Simulation summary

At the LDA level, the (001) facet of Ni₈P [Cmmm, no. 65] shows a surface energy of 2.54 J/m2.
According to r2SCAN+rVV10, the (100) facet of Cu₃Ga₇Al₄(NH₃)₄Te₂Se₁₆ [C2, no. 5] has a surface energy of 0.23 J/m2.
At the r²SCAN level, K₂Mo₂O₇ [P1̄, no. 2] shows a hole self-trapping energy of 0.92 eV and a depth of the self-trapped hole's level of 2.56 eV.
At the HSE level, Ag7MnGaSn3Te4Se8 [P1] shows a theoretical least direct gap of 1.04 eV.
At the r²SCAN level, LiBaThZnSi₂ [P3m1, no. 156] shows a shear modulus of 38 GPa and a Young's modulus of 93 GPa.
At the r2SCAN+rVV10 level, MgHg4SeS4 [I-4] shows a density of 6.72 g/cm³, an energy above competing phases of 51 meV/atom and a cohesive energy of 2.46 eV/atom.
According to HSE06, as a correction to r2SCAN+rVV10, the (100) facet of Cs₃LiMgGaAs₃ [Aem2, no. 39] has an ionisation energy by HSE06 of 1.54 eV and an electron affinity by HSE06 at the most stable face of -0.01 eV.
According to r²SCAN, the (001) facet of Ni₃Al₂Ge [P4/mmm, no. 123] has an adsorption energy of whole H2O in r2SCAN of -0.14 eV.
According to r2SCAN+U, La₇MgMn₄Fe₃O₂₄ [R3, no. 146] has a formation energy of -2.85 eV/atom.
According to r²SCAN, Ca₄IrO₆ [R3̄c, no. 167] has a shear modulus of 47 GPa and a Young's modulus of 125 GPa.
According to r²SCAN, NaY₂Al₇C₇ [P6₃/mmc, no. 194] has a volume of 12.8 Å³/atom.
At the HSE06+D3 level, CaSnTe₂ [P4/nmm, no. 129] shows a theoretical least direct gap of 0.79 eV, a theoretical band gap with spin-orbit coupling of 0.62 eV, a density of 5.62 g/cm³ and an energy above competing phases of 20 meV/atom.